Calculated properties

Formula	Space group	System	Theory	Remark	Result
CaAl2O4	P2_1/m	-1.6% biaxial strain in the (001) plane	DSH	-	calculated minimum direct energy gap 8.752 eV
BaAlGaPo4	I222	-	PET-MAD-S 1.6+D3(BJ) (machine-learned potential)	-	E_form -0.73 eV per atom
Ba2AuP	R-3m	-	r²SCAN	-	volume per atom 36.7 Å^3/atom
Hg3Sn2Se4Te	R3m	-	HSE03	doubtful	N(E) within ~0.2 eV of EF 0.303 states/eV per atom